DFT results

At the ωB97X-D3(BJ) level, the gas-phase protolysis Sc(MeCp)3 + N2H4 → Sc(NH2NH)(MeCp)2 + MeCpH (MeCpH: 1-methylcyclopentadiene) shows a bond length r(Sc–C) (reactant 1, reacting bond) of 2.50 angstrom, a Mayer's bond order for the reacting scandium-carbon bond in the first-listed reactant of 1.63, a Hirshfeld partial charge on the Sc atom of the first reactant of 0.42 e, a reacting H-N bond distance in reactant 2 of 1.02 angstrom and a Mayer bond order of the reacting H-N bond in the second reactant of 0.99.